{"compound": "monoclinic Ag2GeS3(010) surface", "space_group": "Cc, no. 9", "system": "terminated by S over GeS", "method": "r²SCAN", "outward shift δz of outer S atoms with respect to mid-slab [Å]": 0.18}
{"compound": "tetragonal ordered Mg0.5Cd0.5S(001) surface", "space_group": "P-4m2, no. 115", "system": "terminated by half a plane of Cd over S, from the bulk band edges", "method": "r²SCAN", "EA [eV]": 3.56}
{"compound": "tetragonal Mo4W5Nb", "space_group": "P4/mmm, no. 123", "system": "neutral missing Nb atom (v_Nb), μ_Nb at the Nb-rich limit", "method": "r²SCAN", "remark": "ends as W on Nb's site beside a vacancy of W", "formation energy before geometry optimization [eV]": 4.45, "ΔM_net [μ_B]": 0.0}
{"compound": "inverse spinel SnZn2O4", "space_group": "Imma, no. 74", "system": "substitutional F impurity at the O site (F_O), 8h site at (0, 0.02, 0.23)", "method": "HSE06", "ε(0/+1) − E_v [eV]": 2.79, "E_c − ε(0/+1) [eV]": 0.03}
{"compound": "TaNb4", "space_group": "I4/m", "system": "(121) surface, ending in TaNb4 over TaNb4", "method": "r²SCAN", "outward shift δz of outer Nb atoms with respect to mid-slab [Å]": -0.10, "outward shift δz of outer Ta atoms with respect to mid-slab [Å]": -0.17}
{"compound": "tetragonal ZnLaPO", "space_group": "P4/nmm, no. 129", "system": "substitutional N impurity at the O site (N_O)", "method": "HSE06", "ε(-1/0) − E_v [eV]": 0.02, "E_c − ε(-1/0) [eV]": 1.42}
{"compound": "cubic AuTi3H3(100) surface", "space_group": "Pm-3n, no. 223", "system": "terminated by Ti2AuH2 over TiH and, on the other side, terminated by TiH over Ti2AuH2", "method": "r²SCAN", "averaged surface energy E_surf [J/m²]": 2.14, "tensile surface stress averaged over both faces and all in-plane directions [N/m]": 1.4}
{"compound": "La0.875Ca0.125VO3", "space_group": "Pnma, no. 62", "system": "substitutionally disordered alloy", "method": "r2SCAN+U", "mixing energy [meV per atom]": -1.7, "interaction parameter Ω [eV per shared site]": -0.079, "net spin magnetic moment per atom [Bohr magnetons per atom]": 0.00, "calculated density [g/cm3]": 6.25, "deviation from Vegard's law, (V − V_Vegard)/V_Vegard [%]": 0.1}